First-principles data

Crystal; Space group; Method; Result
LaMgSiPS6; R3; r2SCAN; incompressibility 18 GPa
BaPdSe2(010) slab; Cmcm; r2SCAN; surface formation energy 0.4 J/m²